Calculated properties

amorphous InGaZnO4 (cooled at 270 K/ps), In atom (neighbours O at 2.12, 2.18, 2.20, 2.21 and 2.32 Å; nearest metal Ga at 3.02 Å; 3.52 Å from the defect) at an O vacancy holding one H (charge 0; as H on metal; the missing O was bonded to 2 In and 2 Zn; nearest metals Zn at 1.9 Å, In at 2.0 Å, In at 2.5 Å, Zn at 2.8 Å and In at 3.5 Å) by HSE06 on r2SCAN geometries (remark: a learned potential made the glass; this form is never the stable one in HSE06) -> net s spin on the atom (in its PAW sphere) 0.012 electrons, net p spin on the atom (in its PAW sphere) 0.027 electrons, net d spin on the atom (in its PAW sphere) 0.016 electrons